Simulation summary

Task: estimate the r2SCAN+rVV10 on rescaled rev-vdW-DF2 geometries result for Sn substituting for one Ru atom at a depth of 4.6 Å in Ru(10$\bar{1}$0) (remark: the same calculation in rev-vdW-DF2 missed its lab check on pure metals).
Answer: impurity formation energy E$_{form}$ for Sn in place of Ru, relative to the elemental solids α-Sn and Ru 0.75 eV

Task: estimate the ωB97M-V without VV10//ωB97X-D3(BJ) result for gaseous MoO2Me (name: methyldioxomolybdenum).
Answer: dipole moment μ 3.75 D

Q: What does ωB97M-V//ωB97X-D3(BJ) give for gaseous YH2(OH) (name: dihydrido(hydroxo)yttrium)?
A: The H(1s) character of the hole left by vertical ionisation is 79 %, the Y(4d) character of the hole left by vertical ionisation is 10 %, the ionized-orbital character not attributable to occupied free-atom shells (vertical ionization) is 5 % and the rms radius of the orbital vacated by ionization without geometry relaxation is 2.0 Å.

Task: estimate the optB88-vdW//r2SCAN+rVV10 result for the reaction Hf(NMe2)4 → C8H23HfN4* + H* (by C-H scission; Hf(NMe2)4 = tetrakis(dimethylamido)hafnium) at a full inhibitor layer of diethyl sulfide (bound by Et2S → C2H5S* + C2H5*; 2.7 per nm²), less one molecule per cell, on W (110), bare (1.48 nm² cell) (remark: not checked against measurements; an unconfirmed saddle; the inhibitors move aside, over an unknown barrier).
Answer: E$_{TS}$ − E(separated reactants) -0.48 eV, energy barrier with respect to the adsorbed state 0.63 eV and transition-state energy difference between the inhibited and uninhibited surfaces (inhibited − uninhibited, each at its best site) 2.44 eV